Cu2 O7 V2 (space group C2/c) | r2SCAN | second-order elastic constant C11: 84.2 GPa | second-order elastic constant C12: 22.3 GPa | second-order elastic constant C13: 41.0 GPa | second-order elastic constant C22: 212 GPa | second-order elastic constant C23: 74.5 GPa | second-order elastic constant C33: 208 GPa